Simulation summary

According to rev-vdW-DF2, rhombohedral InS (R-3m) (-3% biaxial strain parallel to (0001)) has a lowest zone-centre optic mode frequency (negative when imaginary) of 46.18 cm⁻¹.
At the PET-MAD-S 1.6 (machine-learned potential) level, monoclinic Sn5PbS6 (C2/m) shows a lowest zone-centre optic mode frequency (negative when imaginary) of -111.8 cm⁻¹.
According to PBEsol, monoclinic Ga2Al3InN6 (Cm) has a lowest zone-centre optic mode frequency (negative when imaginary) of 137.5 cm⁻¹, a direction-averaged optical dielectric constant of 5.466 and a directionally averaged long-wavelength refractive index of 2.338.
According to rVV10, hexagonal TaSe2 (P-6m2) (biaxially strained by -3% in the (0001) plane, cell otherwise fixed) has a lowest zone-centre optic mode frequency (negative when imaginary) of 15.39 cm⁻¹.